Simulation summary

YS (space group Fm-3m, #225), same cell size and shape as YSe
functional: PBEsol
mean distance to the closest neighbouring atom: 2.842 Å
average distance from the S site to its 6 nearest neighbors: 2.842 Å

GeFe2O4 (space group Fd-3m, #227), +1.5% (111) biaxial strain, out-of-plane dimension fixed
functional: PBEsol
mean distance to the closest neighbouring atom: 1.892 Å
minimum distance from O to its nearest neighbors: 1.802 Å
d_max from O to its first coordination shell: 1.802 Å

AgCu3As4S4 (space group Pm, #6), -3% (001) biaxial strain, out-of-plane dimension fixed
functional: PBEsol
mean distance to the closest neighbouring atom: 2.246 Å
minimum distance from Cu to its nearest neighbors: 2.211 Å
d_max from Cu to its first coordination shell: 2.340 Å

GaVS2Se2 (space group Pm, #6), [001]–[010] shear strain: +1.2%
functional: PBE+D3(BJ)
mean distance to the closest neighbouring atom: 2.382 Å
minimum distance from Ga to its nearest neighbors: 2.397 Å
d_max from Ga to its first coordination shell: 2.590 Å

MnMgSSe, sheet
functional: PBEsol
remark: not the ground state
mean distance to the closest neighbouring atom: 2.477 Å
height difference Δz between the highest and lowest atoms: 2.560 Å
lattice constant a: 4.284 Å
cell length b: 4.328 Å
average distance from the Mg site to its 8 nearest neighbors: 2.776 Å

ScIn2AlN4 (space group Cm), on the lattice of In2GaAlN4
functional: PBE
mean distance to the closest neighbouring atom: 1.989 Å
average distance from the Sc site to its 4 nearest neighbors: 2.063 Å

CrW2CN2 (space group Amm2, #38), uniaxially strained by +1% along [100], zero transverse strain
functional: PBEsol
mean distance to the closest neighbouring atom: 2.133 Å
minimum distance from C to its nearest neighbors: 2.167 Å
d_max from C to its first coordination shell: 2.169 Å

Bi2O3 (space group Fdd2)
functional: PBE
remark: doubtful
mean distance to the closest neighbouring atom: 2.179 Å
lattice constant a: 11.10 Å
cell length b: 17.88 Å